Computed values

formula & symmetry & method & calculated band gap [eV] \\
\hline
Sr3Al2TaO9 & P-3m1 & DFT-HSE06 & 0.00 \\